AlBCu2S4 (space group Pmn21)
functional: DFT (PBE)
crystal density: 3.70 g/cm^3
energy above the convex hull of competing phases: 24 meV/atom
cohesion energy: 4.18 eV atom⁻¹

AlGeSe (space group R-3m)
functional: r2SCAN+rVV10
crystal density: 4.08 g/cm^3
cohesion energy: 4.08 eV atom⁻¹

Al3Pa (space group R-3m)
functional: DFT (r2SCAN)
crystal density: 6.64 g/cm^3
energy above the convex hull of competing phases: 6 meV/atom
cohesion energy: 4.56 eV atom⁻¹
DOS at E_F: 1.05 per eV per atom

SnO (space group Pbcm)
functional: DFT (PBE)
crystal density: 5.69 g/cm^3
energy above the convex hull of competing phases: 46 meV/atom
cohesion energy: 4.36 eV atom⁻¹
lab value: SnO (P4/nmm): density 6.45 g/cm³ (given as specific gravity), cohesive energy 837.1 kJ/mol (atomisation enthalpy at 298 K)

AsNTa2Ti (space group Cmcm)
functional: DFT (PBE)
crystal density: 11.69 g/cm^3
energy above the convex hull of competing phases: 80 meV/atom
cohesion energy: 6.81 eV atom⁻¹
DOS at E_F: 0.40 per eV per atom

FeH7MnNa (space group Imm2)
functional: DFT (PBE)
crystal density: 2.84 g/cm^3
energy above the convex hull of competing phases: 55 meV/atom
cohesion energy: 2.58 eV atom⁻¹

AuKSb (space group C2/m), no spin
functional: DFT (r2SCAN)
crystal density: 5.65 g/cm^3
cohesion energy: 2.75 eV atom⁻¹

disilicon dinitride oxide (space group Cmc21)
functional: DFT (PBEsol)
crystal density: 2.78 g/cm^3
lab value: density 2.84 g/cm³ (sinoite)

SbZr (space group P63/mmc)
functional: r2SCAN+rVV10
crystal density: 7.00 g/cm^3
energy above the convex hull of competing phases: 33 meV/atom
cohesion energy: 5.19 eV atom⁻¹
DOS at E_F: 0.65 per eV per atom

Ba3S7Zr2 (space group I4/mmm)
functional: r2SCAN+rVV10
crystal density: 4.26 g/cm^3
energy above the convex hull of competing phases: 7 meV/atom
cohesion energy: 5.55 eV atom⁻¹

Li2Mg4Tb (space group I4/mmm)
functional: DFT (r2SCAN)
crystal density: 2.76 g/cm^3
DOS at E_F: 0.472 per eV per atom

cubic strontium fluoride
functional: DFT (r2SCAN)
crystal density: 4.30 g/cm^3
energy above the convex hull of competing phases: -872 meV/atom
cohesion energy: 5.42 eV atom⁻¹
lab value: density 4.24 g/cm³ (293 K), cohesive energy 367.1 kcal/mol

Mn2Na3NiP3 (space group Pmmn)
functional: DFT (r2SCAN)
crystal density: 3.52 g/cm^3
energy above the convex hull of competing phases: 41 meV/atom
cohesion energy: 3.34 eV atom⁻¹
DOS at E_F: 0.28 per eV per atom

NaAg3Te (space group P-3)
functional: r2SCAN+rVV10
crystal density: 6.57 g/cm^3
energy above the convex hull of competing phases: 113 meV/atom
cohesion energy: 2.90 eV atom⁻¹
DOS at E_F: 0.14 per eV per atom

ScTaIr2 (space group I4/mmm)
functional: DFT (PBE)
crystal density: 15.34 g/cm^3
cohesion energy: 7.42 eV atom⁻¹
DOS at E_F: 0.84 per eV per atom

AsGd3Pd3Sb2 (space group P3m1)
functional: DFT (r2SCAN)
crystal density: 8.75 g/cm^3
energy above the convex hull of competing phases: 42 meV/atom
cohesion energy: 4.77 eV atom⁻¹

BaMgCl4 (space group Pnna)
functional: r2SCAN+rVV10
crystal density: 2.91 g/cm^3
energy above the convex hull of competing phases: 56 meV/atom
cohesion energy: 4.12 eV atom⁻¹

Au4In2Sm (space group I4/mmm)
functional: DFT (r2SCAN)
crystal density: 13.50 g/cm^3
DOS at E_F: 0.28 per eV per atom

Au2GeSe4Sr (space group I222)
functional: r2SCAN+rVV10
crystal density: 6.84 g/cm^3
cohesion energy: 3.76 eV atom⁻¹

K4NiSn4 (space group P42/n)
functional: DFT (r2SCAN)
crystal density: 3.54 g/cm^3
energy above the convex hull of competing phases: 98 meV/atom
cohesion energy: 2.58 eV atom⁻¹

beta-CoCsO2
functional: r2SCAN+rVV10
crystal density: 5.05 g/cm^3
energy above the convex hull of competing phases: -18 meV/atom
cohesion energy: 4.36 eV atom⁻¹

rhenium tetraphosphide (space group Pbca)
functional: DFT (r2SCAN)
crystal density: 6.54 g/cm^3
energy above the convex hull of competing phases: -69 meV/atom
cohesion energy: 4.62 eV atom⁻¹
lab value: density 6.6 g/cm³ (orthorhombic, 298 K, X-ray density)

KO3Ru (space group Pm-3m)
functional: DFT (r2SCAN)
crystal density: 5.35 g/cm^3
energy above the convex hull of competing phases: 50 meV/atom
cohesion energy: 4.50 eV atom⁻¹

MnMo2O7 (space group P63/m)
functional: r2SCAN+U
crystal density: 3.04 g/cm^3
energy above the convex hull of competing phases: 29 meV/atom